DFT results

| formula | symmetry | system | theory | remark | result |
|---|---|---|---|---|---|
| OH-terminated m-ZrO2(-111) (4.5 bridging OH nm⁻²) | - | C atom (in C6H16HfN2; bonded to 3 H and C; one of 2 alike) of the adsorbed product of the step O-H* + O-Hf(NEtMe)3* → (O)2Hf(NEtMe)2* + HNEtMe (earlier: Hf(NEtMe)4 binds at O-H and loses NEtMe as HNEtMe), adsorbed at a surface density of 0.75 × 10¹⁴ per cm² | HSE06 ΔSCF on r2SCAN+rVV10 geometries | its lab check passed, but had no case like this; the product may have lower forms | C 1s core ionization energy (relative to the vacuum level of the surface with no adsorbate, calibrated using one experimental peak) 289.52 eV |
| amorphous Al2O3 between TiN(001) electrodes | - | Al atom (bonded to 5 O at 1.82 to 2.11 Å and 1 N at 2.00 Å; bonded to the added O; 2.0 Å into the amorphous Al2O3 from the electrode's outer plane) at interstitial O (1.9 Å into the amorphous Al2O3 from the electrode's outer plane) in a stack | r2SCAN ΔSCF | atoms' shifts narrowly missed their lab check; one small model of the interface; the stack has a lower, rebuilt form; includes a wider rearrangement of the stack; the shift's zero is unsure by a few tenths of an eV; the frozen core made Al's shifts 12% off in test molecules | Al 2p binding energy shift with respect to the average in defect-free amorphous Al2O3 at 3–5.5 Å from the metal -0.77 eV |
| the reactant complex of the gas-phase reaction Al(CH3CH(CH3)O)(CH3)2 + Si(NH2)(OSiH3)3 → Al(CH3CH(CH3)O)(CH3)(NH2) + Si(CH3)(OSiH3)3 | - | singlet; second reactant: a molecular model of an amino group on oxide; surface modeled: silicon oxynitride | r2SCAN-D4//ωB97X-D3(BJ) | not checked against measurements | ΔH_298 with respect to the isolated reactants -110.3 kJ/mol |
| SiO2-on-Si3N4 structure | - | Si atom (bonded to 1 O at 1.79 Å and 4 N at 1.79 to 2.00 Å; bonded to the added O; 3.2 Å into the amorphous Si3N4 from the interface) at interstitial O (charge -2; 2.6 Å into the amorphous Si3N4 from the interface) in a stack | r2SCAN ΔSCF on HSE06 geometries | atoms' shifts narrowly missed their lab check; one small model of the interface; the frozen core made Si's shifts 12% too large in test molecules | XPS binding-energy shift of Si 2p from the same atom's defect-free value -0.94 eV |
| TiSi2 (titanium disilicide) | Fddd | titanium-site chromium, chemical potentials bounded by the elemental phases or spontaneous vacancy formation, competing compounds not considered | r2SCAN | not checked against measurements | dissolution energy of Cr from bulk Cr (Ti-rich) 1.29 eV; dissolution energy of Cr from bulk Cr (Si-rich) -0.30 eV |
| bare TiN(100) surface | - | surface Ti atom (bonded to 5 N, and to C of the adsorbate; 0.1 Å below the adsorbate-free surface's top heavy atom) beside intact adsorbed CF2, adsorbed at a surface density of 0.86 × 10¹⁴ per cm² | RPBE ΔSCF on r2SCAN+rVV10 geometries | its lab check passed, but had no case like this | Ti 2p3/2 core-level shift with respect to the substrate line 0.06 eV |
| a parallel bilayer of CdCl2 on SnSe2 sliding from AbC AbC to AbC BcA stacking | - | sites lettered from the bottom, anions in capitals, strained to a common lattice | rev-vdW-DF2 | not checked against measurements | in-plane lattice parameter a 3.836 angstrom; change in the electrostatic potential step (top vacuum minus bottom vacuum) -19.4 mV; switchable 2D polarisation (half the magnitude of the change in vertical dipole per unit area) 0.086 pC/m |
| CHC(CF3)O + O → CC(CF3)O + OH reaction with all species adsorbed on Ir(100) | - | - | rev-vdW-DF2 | this method missed its lab check | energy barrier measured from the isolated adsorbed reactants 0.69 eV |